Simulation summary

HCOO adsorbed on Ru(0001) precovered with 1.3 dmpd per nm² (1.59 nm² cell, dmpd: 2,4-dimethylpentadienyl) was studied in rev-vdW-DF2, where its closest O(ads)–Ru(surf) contact equals 2.14 angstrom, its d(O–C) in the adsorbate equals 1.27 angstrom and its d(C–H) in the adsorbate equals 1.11 angstrom.